Computed values

Within r2SCAN+rVV10, a LaOBr(001)/MgO(100) junction is found to have a work of separation of 0.290 J/m², a shortest distance across of 3.07 Å and an interface dipole of -0.225 eV. monolayer GeS on TiTe2 was studied in r2SCAN+rVV10 with HSE06 band edges (remark: this method failed a lab check: a barrier's change between two contacts, against spectra), where its electron barrier equals 1.78 eV and its hole barrier equals 0.622 eV. Within r2SCAN+rVV10 with HSE06 band edges, I4/mcm AgAuF4(100) on Fd-3m Si(100) is found to have a valence offset (film less substrate) of -1.44 eV and a conduction offset (film less substrate) of -0.253 eV. a CuAlSe2(110)/Ge(110) junction was studied in r2SCAN+rVV10, where its work of separation equals 1.52 J/m², its shortest distance across equals 2.31 Å and its interface dipole equals -0.0158 eV. Pnma GeS(100) on R-3m CuAlO2(01-12) was studied in r2SCAN+rVV10, where its work of separation equals 0.533 J/m², its shortest distance across equals 2.66 Å and its interface dipole equals -0.0242 eV. Within r2SCAN+rVV10, a Pt2Ge3(100)/Au(100) junction is found to have a work of separation of 2.38 J/m², a shortest distance across of 2.51 Å and a contact potential of -0.511 eV. BL NbSe2Br2 (SG #12) was studied in r2SCAN+rVV10, where its normal stiffness equals 42.6 GPa/nm, its shear stiffness equals 9.83 GPa/nm and its gap between the layers' outermost nuclei equals 2.25 Å. Within r2SCAN+rVV10, a Cu2GeTe3(101)/cubic ZnS(111)A junction is found to have a shortest distance across of 2.20 Å and an interface dipole of -0.695 eV. Within DFT-r2SCAN, a NbRh gate electrode on a-HfO2 (remark: a learned potential made the glass; this method failed a lab check: effective work function on HfO₂) is found to have an effective work function of 3.90 eV. an AlN(11-20)/Na2PtO2(001) junction, fit 3 was studied in r2SCAN+rVV10, where its work of separation equals 1.14 J/m², its shortest distance across equals 1.91 Å and its interface dipole equals 2.76 eV. Within DFT-r2SCAN, a (110) slab of KCaAl2F9 (potassium calcium aluminum fluoride) (#20) is found to have a surface energy of 0.7 J/m2. a RuZr gate electrode on a-SiO2 was studied in r2SCAN with HSE06 band edges (remark: a learned potential made the glass; doubtful), where its hole barrier equals 5.50 eV. Within r2SCAN+rVV10 with HSE06 band edges, an YB6(110) contact on tetragonal PbTiO3(100) (remark: this method failed a lab check: a barrier's change between two metals on one substrate) is found to have an electron barrier of 0.331 eV and a hole barrier of 2.53 eV. Within r2SCAN+rVV10, a Xe(111)/CdP2(100) junction is found to have a work of separation of 0.169 J/m², a shortest distance across of 3.89 Å and an interface dipole of -0.244 eV. Within r2SCAN+rVV10, the BaF2(111)/RuAl(110) interface (remark: this method failed a lab check: a work of adhesion's change between two substrates) is found to have a work of separation of 0.570 J/m², a work of adhesion (at most twice the metal's surface energy) of 0.573 J/m² and a contact angle of 142 degrees. a PbS(110)/LaScO3(001) junction was studied in r2SCAN+rVV10, where its work of separation equals 1.02 J/m², its shortest distance across equals 2.30 Å and its interface dipole equals 0.0583 eV.